Simulation summary

Formula	Case	Functional	Remark	Shortest Hf–O bond [angstrom]	max. Hf-O bond distance [angstrom]	Interatomic distance of the Hf-Cl bond (substrate to adsorbate) [angstrom]
bare monoclinic HfO2(-111)	surface Hf atom (bonded to 5 O, and to Cl of the adsorbate; 0.8 Å below the adsorbate-free surface's top heavy atom) beside the adsorbed product of the step TiCl3* → TiCl2* + Cl* (earlier: TiCl4 dissociates at its bond to Cl), coverage 0.76 per nm²	r²SCAN+rVV10	the product may have lower forms	1.92	2.28	2.97